PET-OMat-S (machine-learned potential) gives AuCuMn2As2 (P-4m2) an enthalpy of formation of 0.0 eV per atom.
MACE-MPA-0 (machine-learned potential) gives ordered Hf0.5Zr0.5O2 (P4/mmm) a V/N of 11 Å^3/atom.
DFT (PBE) predicts that ordered ZnS0.5Se0.5 (P-4m2) has a unit-cell edge length a of 3.954 angstrom, a c-axis length of 5.588 angstrom, a crystallographic density D_x of 4.595 g/cm3 and a mean nearest-neighbour distance of 2.400 angstrom.
PBE+D3(BJ) gives ordered W0.5Mo0.5S2 (P-6m2) (-1.2% uniaxial strain parallel to [11-20]) a strain energy of 1.949 meV/atom and a longitudinal stress in uniaxial tension (+) or compression (−) of -2.897 GPa.
Measurements on Fe (α, Im-3m) find a bulk modulus of 168 GPa (300 K). DFT (PBE) predicts that Fe (Fm-3m) (remark: doubtful) has a B_0 of 284 GPa.
DFT (PBEsol) gives orthorhombic InS (-2.25% biaxial strain in (001), no Poisson relaxation) a strain energy of 8.480 meV/atom and an average in-plane stress (σ_xx + σ_yy)/2 (tensile > 0) of -2.814 GPa.
r2SCAN+D3(BJ) gives ZrSnS2Se2 (Cm) (+2.4% biaxial strain in the (100) plane, other dimensions held) (remark: doubtful) a DOS within ~0.2 eV of E_F of 0.078 states/eV per atom.
PET-MAD-S 1.6 (machine-learned potential) predicts that YGe3 (Cmcm) (-2% biaxial strain in the (001) plane) has a V/N of 20 Å^3/atom.
DFT (PBE) predicts that Nb3Cr2In4 (P63/mcm) has a largest on-site spin moment of 3.070 μB.
DFT (PBEsol) gives ordered Hf0.5Zr0.5NbO4 (Amm2) (+2% (001) biaxial strain) a V/N of 11 Å^3/atom.
DFT (PBEsol) predicts that BaLaFe2O6 (Fm-3m) (-3% uniaxial strain along [111], other dimensions held) has a mean nearest-neighbour distance of 2.058 angstrom, a shortest La–neighbor distance in the first coordination shell of 2.668 angstrom and a maximum first-shell La–neighbour separation r_max of 2.722 angstrom.
revPBE gives HfSi (Cmmm) (on the lattice of TiSi) a DOS within ~0.2 eV of E_F of 0.317 states/eV per atom and an average band velocity magnitude at E_F of 6.973 10⁵ m/s.